{"formula": "CuTb3GeSe7", "sg": "#173", "case": "(10-10) surface plane", "xc": "RPBE", "RPBE adsorption energy of H [eV]": 0.78}
{"formula": "AuCu2Y4Sb8", "sg": "#121", "case": "(101) surface plane", "xc": "RPBE", "RPBE adsorption energy of H [eV]": -0.22, "adsorption energy of OH calculated with the RPBE functional [eV]": -1.03, "RPBE adsorption energy difference ΔE_H − ΔE_OH [eV]": 0.80}
{"formula": "Pt2Pd2Sr2P3", "sg": "#119", "case": "(114) surface plane", "xc": "RPBE", "RPBE adsorption energy of H [eV]": -0.19, "RPBE adsorption energy of S [eV]": -0.633, "RPBE adsorption energy of H relative to that of S [eV]": 0.44}
{"formula": "MnP-type PdGe", "sg": "Pnma", "case": "(011) surface", "xc": "RPBE", "RPBE adsorption energy of H [eV]": 0.03}
{"formula": "Pt2MnTa", "sg": "#139", "case": "(112) surface plane", "xc": "RPBE", "RPBE adsorption energy of H [eV]": -0.45}
{"formula": "FeMnZr", "sg": "#38", "case": "(001) surface plane", "xc": "RPBE", "RPBE adsorption energy of H [eV]": -0.807}
{"formula": "Tl2Pd", "sg": "#140", "case": "(110) surface plane", "xc": "RPBE", "remark": "relaxed again to a volume 8% larger than its try's", "RPBE adsorption energy of H [eV]": -0.06, "adsorption energy of OH calculated with the RPBE functional [eV]": 0.47, "RPBE adsorption energy difference ΔE_H − ΔE_OH [eV]": -0.53}
{"formula": "Hg2BeTe3", "sg": "Cmc21", "case": "(100) surface", "xc": "RPBE", "RPBE adsorption energy of H [eV]": 1.22}
{"formula": "Al3GaSb4", "sg": "#121", "case": "(102) surface plane", "xc": "RPBE", "RPBE adsorption energy of H [eV]": 0.59}
{"formula": "PdY", "sg": "#63", "case": "(021) surface plane, slab: large", "xc": "RPBE", "RPBE adsorption energy of H [eV]": -0.745}
{"formula": "YMg4Ga2", "sg": "Cmmm", "xc": "RPBE", "remark": "−0.27 eV on another face", "RPBE adsorption energy of H [eV]": -0.01}
{"formula": "Ag3Mg9Sr", "sg": "#12", "xc": "RPBE", "RPBE adsorption energy of H [eV]": -0.205, "adsorption energy of CO calculated with the RPBE functional [eV]": -0.54, "RPBE adsorption energy difference ΔE_H − ΔE_CO [eV]": 0.34}
{"formula": "β-lead monoxide", "sg": "#57", "case": "(100) surface plane", "xc": "RPBE", "RPBE adsorption energy of H [eV]": 1.34}
{"formula": "Rb3Au7", "sg": "Cmmm", "case": "(110) surface, slab: large", "xc": "RPBE", "remark": "relaxed again to a volume 9% larger than its try's", "RPBE adsorption energy of H [eV]": -0.33, "adsorption energy of OOH calculated with the RPBE functional [eV]": 3.064, "RPBE adsorption energy difference ΔE_H − ΔE_OOH [eV]": -3.39}
{"formula": "Ni21U2B6", "sg": "#225", "case": "(111) surface plane", "xc": "RPBE", "RPBE adsorption energy of H [eV]": -0.53}
{"formula": "Pt2In3", "sg": "P-3m1", "case": "(01-11) surface", "xc": "RPBE", "RPBE adsorption energy of H [eV]": 0.13, "adsorption energy of CH3 calculated with the RPBE functional [eV]": 0.93, "RPBE adsorption energy difference ΔE_H − ΔE_CH3 [eV]": -0.80}
{"formula": "chalcopyrite magnesium germanium diarsenide", "xc": "RPBE", "RPBE adsorption energy of H [eV]": 0.15}
{"formula": "La2CaC", "sg": "#164", "case": "(0001) surface plane", "xc": "RPBE", "RPBE adsorption energy of H [eV]": -0.68, "adsorption energy of NH calculated with the RPBE functional [eV]": -1.19, "RPBE adsorption energy difference ΔE_H − ΔE_NH [eV]": 0.51}
{"formula": "Nb3S2", "sg": "#139", "case": "(001) surface plane", "xc": "RPBE", "RPBE adsorption energy of H [eV]": 0.58}
{"formula": "wurtzite AlAs", "sg": "P63mc", "xc": "RPBE", "remark": "+0.90 eV and +0.66 eV on other faces", "RPBE adsorption energy of H [eV]": 0.62}
{"formula": "Hf2AsTe2", "sg": "#166", "case": "(0001) surface plane", "xc": "RPBE", "RPBE adsorption energy of H [eV]": 1.12, "adsorption energy of OH calculated with the RPBE functional [eV]": 1.87, "RPBE adsorption energy difference ΔE_H − ΔE_OH [eV]": -0.75}
{"formula": "Sn3Pt12Hf", "sg": "#123", "case": "(114) surface plane", "xc": "RPBE", "RPBE adsorption energy of H [eV]": -0.56, "RPBE adsorption energy of S [eV]": -1.68, "RPBE adsorption energy of H relative to that of S [eV]": 1.12}
{"formula": "ScTi2N2", "sg": "R-3m", "case": "(01-15) surface, slab: large", "xc": "RPBE", "RPBE adsorption energy of H [eV]": -1.25, "adsorption energy of OH calculated with the RPBE functional [eV]": -2.194, "RPBE adsorption energy difference ΔE_H − ΔE_OH [eV]": 0.95}
{"formula": "PdLiTe", "sg": "#216", "case": "(110) surface plane", "xc": "RPBE", "RPBE adsorption energy of H [eV]": 0.34, "RPBE adsorption energy of S [eV]": 0.22, "RPBE adsorption energy of H relative to that of S [eV]": 0.13}
{"formula": "Cu3AsSe4", "sg": "I-42m", "case": "(102) surface", "xc": "RPBE", "RPBE adsorption energy of H [eV]": -0.15, "adsorption energy of OOH calculated with the RPBE functional [eV]": 4.083, "RPBE adsorption energy difference ΔE_H − ΔE_OOH [eV]": -4.24}
{"formula": "Bi2InNa3", "sg": "#14", "case": "(21-1) surface plane", "xc": "RPBE", "remark": "relaxed again to a volume 10% larger than its try's", "RPBE adsorption energy of H [eV]": 0.15, "adsorption energy of OH calculated with the RPBE functional [eV]": -0.77, "RPBE adsorption energy difference ΔE_H − ΔE_OH [eV]": 0.92}
{"formula": "SnZrTe", "sg": "#129", "case": "(001) surface plane", "xc": "RPBE", "RPBE adsorption energy of H [eV]": 0.63, "RPBE adsorption energy of N [eV]": 0.79, "RPBE adsorption energy of H relative to that of N [eV]": -0.162}
{"formula": "CdAlBiTe", "sg": "R3m", "case": "(11-20) surface", "xc": "RPBE", "RPBE adsorption energy of H [eV]": 0.47}
{"formula": "Cu3AsSeS3", "sg": "#8", "xc": "RPBE", "RPBE adsorption energy of H [eV]": -0.57, "adsorption energy of OH calculated with the RPBE functional [eV]": 0.71}
{"formula": "AlB2-type thorium disilicide", "case": "(10-10) surface plane, slab: large", "xc": "RPBE", "RPBE adsorption energy of H [eV]": 0.04}
{"formula": "TiHf2C2", "sg": "#12", "case": "(131) surface plane, slab: large", "xc": "RPBE", "RPBE adsorption energy of H [eV]": -0.814}
{"formula": "ScTaC", "sg": "Pmmn", "case": "(001) surface", "xc": "RPBE", "RPBE adsorption energy of H [eV]": -0.74}